crystal	space group	case	method	remark	result
Co + Cl dissociation channel of the isolated CoCl molecule	-	-	ωB97M-V//ωB97X-D3(BJ)	not checked against measurements; the double hybrid and the other functionals disagree	bond dissociation energy at 0 K 4.16 eV
single Cu adatom on the Co(0001) surface alloy with 25 at.% Zr in the outermost layer	-	-	r2SCAN+rVV10	not checked against measurements; the added element's arrangement is assumed	hopping diffusion barrier in the easiest direction 0.743 eV
otherwise bare Ge(001)-(2×1) strained −3.0% in plane	-	reaction Cl* + H* → HCl(g) (recombinative desorption) at the two atoms of one dimer (Ge-Cl and Ge-H), A = 2.41 nm² per surface cell	r2SCAN+rVV10	not checked against measurements	reaction energy (to the separated products) 1.91 eV; reaction energy (to the adsorbed products, before desorption) 1.59 eV; desorption energy of the gaseous product 0.32 eV
reaction Ti(CH3)Cl3(g) + 2 [AlI3]2(g) + 13/2 H2(g) → TiAl(s) + 3 AlCl(g) + CH4(g) + 12 HI(g)	-	-	rev-vdW-DF2	this method missed its lab check, putting depositions too far uphill	electronic reaction energy 16.15 eV; reaction free energy with each gas at 1 bar (200 °C) 11.08 eV; reaction free energy with each gas at 1 bar (300 °C) 10.12 eV; reaction free energy with each gas at 1 bar (400 °C) 9.17 eV
NH2/H-terminated AlN(10-10) (one NH2 per surface Al, one H per surface N)	-	reaction N-AlMe2* + N → N-AlMe(CH2)* + NH (hydrogen abstraction by a radical; following N-H* + AlMe3 → N-AlMe2* + CH4; the grafted Al is bonded to one N and one NH2 of the surface), in-plane supercell area of 0.93 nm²	r2SCAN+rVV10	-	highest occupied level of the slab (after the step, with any gaseous product gone, relative to vacuum) -5.35 eV; lowest unoccupied level of the slab (after the step, with any gaseous product gone, relative to vacuum) -2.52 eV; change in the cell's outward dipole (after the step, with any gaseous product gone, from the surface before the step) 0.02 e Å
reaction Sc(acac)2* + H* → Sc(acac)* + Hacac* on Al/Sc-terminated Al3Sc(111)	-	Hacac: acetylacetone (enol), acac: acetylacetonate	harmonic transition-state theory on RPBE//rev-vdW-DF2	the saddle is only one stage's, and another may be higher; the barrier may be too low, as DFT didn't follow the whole path; DFT didn't follow the whole path; the saddle is mainly another motion than the bond's breaking	log10 of the forward rate constant in s⁻¹ (200 °C, per site at unit coverages) -5.2; log10 of the forward rate constant in s⁻¹ (300 °C, per site at unit coverages) -1.8; log10 of the forward rate constant in s⁻¹ (400 °C, per site at unit coverages) 0.6; log10 of the backward rate constant in s⁻¹ (300 °C, per site at unit coverages) 6.2
polar Pca2₁ Hf0.5Zr0.5O2 containing Er on 6.25% of cation sites together with compensating O-site vacancies on 1.56% of O sites	-	coherently strained (001) film, +2% biaxial, disorder represented by one Hf15Zr15Er2O63 quasirandom cell, single ferroelectric domain, 1-axis long, 3-axis parallel to the fluorite-referenced polarization	LDA	not checked against measurements	piezoelectric constant d33,f of a clamped film (along its normal) -5.83 pm/V
amorphous Al2O3 surface with an OH density of 7.2 nm⁻²	-	reaction O-H* + Ru(EtCp)2 → O-Ru(EtCp)* + EtCpH (Ru(EtCp)2 = bis(ethylcyclopentadienyl)ruthenium) at a full inhibitor layer of ethanol (bound by EtOH + OH* → C2H5O* + H2O; 5.4 per nm²), 10 Pa gas pressure, 1.11 nm² cell	transition-state theory on rev-vdW-DF2//r2SCAN+rVV10	not checked against measurements; a higher saddle may lie on the way; from a constrained structure, not a true saddle; one patch of a glass that a learned potential made; the slab has a lower form; with estimated vibrations	log10 of the net rate per site in s⁻¹, ignoring competing reactions (150 °C) -49.1; log10 of the net rate per site in s⁻¹, ignoring competing reactions (250 °C) -40.2; log10 of the net rate per site in s⁻¹, ignoring competing reactions (350 °C) -34.1
a 3-atom Co cluster on Rh(111)	-	lowest form found, unreacted with the surface	PBEsol	the same calculation in r2SCAN+rVV10 missed its lab check	binding energy per atom against isolated adatoms (positive if bound) 0.48 eV; energy to detach one atom as an isolated adatom 1.01 eV; energy per atom relative to the bulk metal 0.94 eV; binding energy per atom against free atoms (positive if bound) 4.88 eV
gaseous SiEt2Cl	-	name: chlorodiethylsilicon	ωB97X-D3(BJ)	-	Si-C distance (center to ligand) 1.877 Å; Si-Cl distance 2.078 Å; C-Si-C angle 112 degrees; smallest C-Si-Cl angle 107 degrees; largest C-Si-Cl angle 108 degrees
gaseous RhCp(C2Me2)⁺	-	cation of: (2-butyne)(cyclopentadienyl)rhodium	ωB97M-V//ωB97X-D3(BJ)	-	ground-state spin multiplicity 2
reaction Al(CH3CH(CH2)CH3)3* → Al(CH3CH(CH2)CH3)2* + CH3CH(CH2)CH3* on Al/Ni-terminated NiAl(110) precovered with 1.8 (Cp) per nm²	-	in-plane cell area 1.64 nm²	harmonic transition-state theory on RPBE//rev-vdW-DF2	an adsorbed state may be short-lived; the saddle has no imaginary mode on a rigid slab; getting through the layer probably has a higher barrier; may be too fast, as any rise to the separated fragments isn't counted; the reactant is unbound in this method, so this means little	log10 of the forward rate constant in s⁻¹ (200 °C) 5.4; log10 of the forward rate constant in s⁻¹ (300 °C) 6.4; log10 of the forward rate constant in s⁻¹ (400 °C) 7.1
CHCHCCHCHO on Ru(0001)	-	-	rev-vdW-DF2	this method missed its lab check	formation energy (against CH4(g), H2O(g) and H2(g)) 4.17 eV
amorphous MoO3 with 4.1 × 10¹⁴ OH/cm² (model of Mo native oxide)	-	reaction MoOF4 → MoOF3* + F*, A = 1.46 nm² per cell	ωB97M-V//r2SCAN+rVV10	not checked against measurements; one patch of a glass that a learned potential made	reaction energy (from the separated reactants to the adsorbed products) -0.87 eV
gaseous [Mg(OSiMe3)2]2	-	-	PBE0-D3(BJ)	-	dipole moment 0.02 D; HOMO energy -7.29 eV; calculated HOMO-LUMO gap 6.19 eV; zero-point energy 1214.8 kJ/mol; standard entropy at 298 K 975 J/(mol K); harmonic wavenumber of the strongest infrared band 1076 cm-1
SiHOC(CH3)(CHC(CH3)(O)) adsorbed on Si-terminated NiSi2(111)	-	-	rev-vdW-DF2	this method missed its lab check	formation energy (against CH4(g), H2O(g), SiH4(g) and H2(g)) 3.20 eV
gas-phase reaction Rh(acac)(C4H6) → Rh(acac) + butadiene	-	C4H6: butadiene, acac: acetylacetonato	PBE0-D3(BJ)	not checked against measurements; a ground state's spin is unsure	bond dissociation enthalpy at 298 K 304.7 kJ/mol; reaction entropy at 298 K and 1 bar 195 J/(mol K)
wurtzite-phase AlN in which 25% of the cations are replaced by magnesium and 25% by hafnium, with every second basal cation layer left undoped	-	fully relaxed Al24Mg12Hf12N48 supercell	LDA	not checked against measurements	lattice constant a 3.273 Å; lattice constant c 5.082 Å
N-for-O substitution in amorphous Ga-Zn oxide with 1 Ga to every 5 Zn	-	Fermi level at the conduction-band minimum, relative to ½N2 and ½O2	r2SCAN	a learned potential made the glass; not checked against measurements, and a related check on crystals missed	standard deviation over sites of the formation energy (charge +1) 0.57 eV; standard deviation over sites of the formation energy (charge -1) 0.27 eV
gaseous C(OH)⁺	-	singlet, cation of: hydroxocarbon	ωB97X-D3(BJ)	-	harmonic wavenumber (mode 1 of 4 in ascending order) 167 cm-1; harmonic wavenumber (mode 2 of 4 in ascending order) 175 cm-1; harmonic wavenumber (mode 3 of 4 in ascending order) 1987 cm-1; harmonic wavenumber (mode 4 of 4 in ascending order) 3461 cm-1
CHC on Mo(321)	-	-	rev-vdW-DF2	-	net Bader charge on the adsorbate -1.43 e; work function change on adsorption (one adsorbate per 1.11 nm²) -0.02 eV; highest harmonic wavenumber of the adsorbate 2928 cm-1
methylated amorphous SiO2 (a model of SiOCH), with 2.8 Si-CH3 and 1.4 OH per nm²	-	Si2Cl6 adsorbed on a full inhibitor layer of (dimethylamino)trimethylsilane (bound by SiMe3(NMe2) + H* → SiC3H9* + C2H7N; 0.7 per nm²), 1.45 nm² cell	transition-state theory on ωB97M-V//r2SCAN+rVV10	not checked against measurements; one patch of a glass that a learned potential made; the slab may have a lower form; with estimated vibrations	log10 of the rate constant of molecular desorption in s⁻¹ (250 °C) 12.7
clean Si(100)-p(2×2) with buckled dimers	-	Si atom (bonded to 3 H and N) of intact adsorbed SiH3(NEt2), 0.85 nm⁻² coverage	r2SCAN on r2SCAN+rVV10 geometries	at best metastable, as a reacted form is lower	Bader charge of Si (ground state) 2.60 e; Bader charge of Si (with the core hole, counting its charge) 1.75 e; adsorbate's gain of Bader electrons with the core hole (which overstates the charge transfer) 0.41
polar orthorhombic (Pca21) ZrO2 with Ce on 18.8% of the cation sites	-	stress-free, one quasi-random Zr26Ce6O64 cell, uniform polarization reversal through the tetragonal structure	PBEsol	not checked against measurements	switching barrier 8.0 meV per formula unit; energy of the reversed state relative to the start, with the dopants left in place 1.0 meV per formula unit; spontaneous polarization (half the charge switched along c) 42.0 μC/cm²
InGaZnO4	P2/m	hafnium on the indium site complexed with lithium on the zinc site, row-type Ga/Zn order, net charge 0, at the In position surrounded by 6 O between 2.17 and 2.23 Å away	r2SCAN	such values missed their lab check, which had only other elements	initial-state Zn 2p binding-energy shift from the perfect crystal (one atom 2.8 Å from the defect's centre) -0.02 eV; initial-state Ga 2p binding-energy shift from the perfect crystal (one atom 2.9 Å from the defect's centre) -0.05 eV; initial-state Ga 2p binding-energy shift from the perfect crystal (one atom 4.1 Å from the defect's centre) 0.19 eV; initial-state Ga 2p binding-energy shift from the perfect crystal (one atom 4.5 Å from the defect's centre) -0.15 eV; initial-state Zn 2p binding-energy shift from the perfect crystal (one atom 4.5 Å from the defect's centre) -0.15 eV
LuNiGe	Pnma	DFT-r2SCAN optimised structure, b0 < a0 < c0	r2SCAN+SOC + Boltzmann transport with a constant mean free path	the same calculation in r2SCAN missed its lab check; so anisotropic that a polycrystal's value can lie far from the mean	ordinary weak-field Hall coefficient at 295 K (negative if electron-like) (field along a) 3.83 ×10⁻¹⁰ m³/C; ordinary weak-field Hall coefficient at 295 K (negative if electron-like) (field along b) 1.67 ×10⁻¹⁰ m³/C; ordinary weak-field Hall coefficient at 295 K (negative if electron-like) (field along c) 2.38 ×10⁻¹⁰ m³/C; ordinary weak-field Hall coefficient at 295 K (negative if electron-like) (averaged over directions) 2.63 ×10⁻¹⁰ m³/C
O vacancy holding one H in amorphous Ga-Zn oxide (Ga:Zn = 1:2)	-	one H–Ga bond (1.67 Å) and one H–Zn bond (1.75 Å), first O neighbour of H at 2.75 Å, defect in the 0 charge state	r2SCAN	a learned potential made the glass	Bader charge of H -0.44 e
interfacial Ag in the coincidence cell of Cu(111) on Ta-terminated trigonal Ta2N(0001)	-	most favorable segregation site, 1 solute per 0.72 nm², supercell with 13:9 surface cells, rotation angle 13.9°, in-plane strains in Ta2N of -1.2% and -1.2%	r2SCAN	an idealized interface, with no sites tried inside the Ta2N	shortest Ag-Cu distance from the solute 2.59 Å; Bader charge of the Ag solute -0.18 e; Voronoi volume of the Ag solute 12.6 Å³
CsCl-type ScAl	-	r2SCAN-relaxed structure	HSE06	-	ballistic conductance per area (across the (001) plane) 0.379 ×10¹⁵ S/m²; ballistic conductance per area (across the (110) plane) 0.387 ×10¹⁵ S/m²; ballistic conductance per area (across the (111) plane) 0.381 ×10¹⁵ S/m²
amorphous oxide of In and Ga in the atomic ratio 3:1	-	In atom (bonded to 6 O; 4.00 Å from the defect) at an O vacancy holding one H (charge -1; as H on metal; the missing O was bonded to 2 In and 1 Ga; nearest metals In at 2.0 Å, In at 2.0 Å, In at 3.4 Å, In at 3.4 Å and In at 3.5 Å)	HSE06 on r2SCAN geometries	such values missed their lab check, which had only other elements; a learned potential made the glass; metals trap two of the electrons, and in HSE06 such forms are almost never as stable as charge +1	quadrupole coupling C_Q of ¹¹⁵In 209 MHz
SrTiO3–BaZrO3 perovskite superlattice with (001) orientation	-	3 and 1 cation planes in turn, stress-free, space group Pc, pseudocubic axes a ≤ b	PBEsol on r2SCAN+rVV10 geometries	this method missed its lab check	optical permittivity along a 5.48; optical permittivity along b 5.48; optical permittivity along c 5.74
AlSb	F-43m	La on Al's site	r2SCAN+rVV10 with HSE06 band edges	a charge may not be stable	highest stable charge 1 e; lowest stable charge 0.00 e